Formula  Space group  Case  Functional  Result
PtCuAl6  P4/mmm  -  hybrid DFT (HSE06)  density of states within about 0.2 eV of the Fermi level 0.331 states/eV per atom
NbO  Pm-3m, No. 221  -  DFT (PBEsol)  density of states within about 0.2 eV of the Fermi level 0.373 states/eV per atom
AuCuIn4  P4/mmm, No. 123  biaxially strained by +1% in the (110) plane  OFR2  density of states within about 0.2 eV of the Fermi level 0.338 states/eV per atom; energy relative to the unstrained cell 1.016 meV/atom; mean in-plane stress, positive in tension 1.015 GPa
SrPdGa3  I4mm  on the lattice of SrPdAl3  AM05  density of states within about 0.2 eV of the Fermi level 0.432 states/eV per atom
BaNiPF  P4/nmm, No. 129  (001) biaxial strain, ε∥ = +1.6%, ε⊥ = 0  HISS  density of states within about 0.2 eV of the Fermi level 0.264 states/eV per atom
Tl3RbS2  P-4m2, No. 115  P = 0.5 GPa  DFT (PBEsol)  density of states within about 0.2 eV of the Fermi level 0.043 states/eV per atom
Ag2AlSn  P4/mmm, No. 123  -  HISS  density of states within about 0.2 eV of the Fermi level 0.260 states/eV per atom
WNb  Fd-3m  on the lattice of TaNb  LDA (VWN)  density of states within about 0.2 eV of the Fermi level 0.784 states/eV per atom; mean Fermi velocity 6.272 10⁵ m/s